PBEsol gives an O–vacancy defect pair (O(i)–V(Al)) in Al3Ni [Pnma, no. 62] (vacancy at the Al 8d Wyckoff position) (remark: not checked against measurements; a lower pair with a displaced host atom isn't counted; only metastable, as the same atoms are lower as a pair) a formation energy relative to the most stable O site in the extreme Al-rich limit, where a native defect has zero formation energy of 2.61 eV, a formation energy relative to the most stable O site in the extreme Ni-rich limit, where a native defect has zero formation energy of 1.21 eV and a formation energy relative to the most stable O site, at the midpoint of the chemical potential range of 1.52 eV.